First-principles data

Compound, Case, Functional, Remark, Result
polar orthorhombic Hf0.5Zr0.5O2 (space group Pca2_1) with 6.25% of the cations replaced by La and 3.12% of the anions replaced by Cl, "σ = 0, Hf15Zr15La2O62Cl2 SQS (one configuration), monodomain, direction 1 = longest axis, direction 3 = +P defined from the fluorite structure", DFT-PBEsol, not checked against measurements, "piezoelectric constant d33 -2.7 pm/V; piezoelectric constant d31 -2.4 pm/V; piezoelectric constant d32 -3.1 pm/V; piezoelectric constant d15 -2.7 pm/V; piezoelectric constant d24 8.9 pm/V; piezoelectric constant d33,f of a clamped film (along c) -4.51 pm/V"
cation-codoped polar orthorhombic ZrO2 containing Ge (6.25% of cation sites) and Sn (6.25% of cation sites), "σ = 0, Zr28Ge2Sn2O64 SQS (one configuration), monodomain, direction 1 = longest axis, direction 3 = +P defined from the fluorite structure", DFT (LDA), "not checked against measurements; uncertain, as one strain is very soft", piezoelectric constant d33 -4.0 pm/V; piezoelectric constant d31 -4.7 pm/V; piezoelectric constant d32 -3.3 pm/V; piezoelectric constant d15 -4.6 pm/V; piezoelectric constant d24 12.8 pm/V
cation-codoped polar orthorhombic HfO2 containing Ba (6.25% of cation sites) and Ta (12.5% of cation sites), "σ = 0, Hf26Ta4Ba2O64 SQS (one configuration), monodomain, direction 1 = longest axis, direction 3 = +P defined from the fluorite structure", r²SCAN+rVV10, not checked against measurements, "piezoelectric constant d33 -1.6 pm/V; piezoelectric constant d31 -4.6 pm/V; piezoelectric constant d32 -3.4 pm/V; piezoelectric constant d15 -4.1 pm/V; piezoelectric constant d24 5.6 pm/V; piezoelectric constant d33,f of a clamped film (along c) -4.07 pm/V"